DFT results

r2SCAN gives trigonal NbMnGaC (niobium manganese gallium carbide) (P-3m1, no. 164) a ⟨ε_2^inter⟩ (800–2500 nm) of 29.
r2SCAN predicts that TiRh5As (P4/mmm) has a ⟨ε_2^inter⟩ (800–2500 nm) of 39.